DFT results

La2HfN2O2 in P-6m2 | DFT-PBE | formation energy per atom: -2.20 eV atom⁻¹
FeMo2 in P-3m1, P-3m1 atomic arrangement with 42% mixed pairs | DFT-PBEsol | formation energy per atom: 0.13 eV atom⁻¹
AuFeOTe in Cmme | DFT (r2SCAN) (remark: doubtful: it includes the strain energy of another functional's geometry) | formation energy per atom: -0.44 eV atom⁻¹
YCoGa5 in P4/mmm | PET-OMat-S (machine-learned potential) | formation energy per atom: -0.45 eV atom⁻¹
Li2CaSiO4 in P-3m1 | SevenNet-l3i5 (machine-learned potential) (remark: doubtful: it includes the strain energy of another functional's geometry) | formation energy per atom: -2.06 eV atom⁻¹
LiIrGa2 in Fm-3m | SevenNet-0 (machine-learned potential) | formation energy per atom: -0.51 eV atom⁻¹
ordered Zr0.6Ti0.4N in C2/m | DFT (r2SCAN) | formation energy per atom: -1.94 eV atom⁻¹
ordered Hf0.25Ti0.75Si2 in Amm2 | DFT (r2SCAN) | formation energy per atom: -0.54 eV atom⁻¹
Sc2Hf3C4B in R3m | MACE-MPA-0 (machine-learned potential) | formation energy per atom: -0.64 eV atom⁻¹
CsCd4As3 in P4/mmm | revPBE | formation energy per atom: -0.29 eV atom⁻¹
MgZnSSe in P3m1 | DFT-PBE | formation energy per atom: -1.05 eV atom⁻¹
BaSrHgAs2 in P3m1 | PET-OMAD-S (machine-learned potential) | formation energy per atom: -0.80 eV atom⁻¹
Nb2TaMoP4 in P-6m2 | PW91 (remark: doubtful: it includes the strain energy of another functional's geometry) | formation energy per atom: -0.91 eV atom⁻¹
ordered AlP0.25As0.5Sb0.25 in Cm | DFT-PBE | formation energy per atom: -0.42 eV atom⁻¹
ordered Zr0.75Hf0.25O2 in I-42m | MACE-MPA-0+D3(BJ) (machine-learned potential) | formation energy per atom: -3.61 eV atom⁻¹
YScTa2O8 in P2 | MACE-MPA-0 (machine-learned potential) | formation energy per atom: -3.39 eV atom⁻¹
Ti3CN2 in Cmmm | DFT (r2SCAN) | formation energy per atom: -1.70 eV atom⁻¹
ordered GeS0.5Se0.5 in R-3m | DFT (LDA) (remark: doubtful: it includes the strain energy of another functional's geometry) | formation energy per atom: -0.35 eV atom⁻¹
AlScO3 in P3m1 | DFT-PBE (remark: doubtful: it includes the strain energy of another functional's geometry) | formation energy per atom: -3.08 eV atom⁻¹
La2TlAlO6 in P4/mmm | DFT-PBE | formation energy per atom: -2.35 eV atom⁻¹
Sc3SbSeTe5 in Cm | DFT-PBE | formation energy per atom: -1.00 eV atom⁻¹
AlBiFe2O6 in C2/m | DFT-PBE (remark: not the ground state; doubtful: it includes the strain energy of another functional's geometry) | formation energy per atom: -1.20 eV atom⁻¹
Cu5NiSn2 in Pm | PET-OMat-S (machine-learned potential) | formation energy per atom: -0.04 eV atom⁻¹
Ti3Nb3Al2C4 in P3m1 | DFT (r2SCAN) | formation energy per atom: -0.82 eV atom⁻¹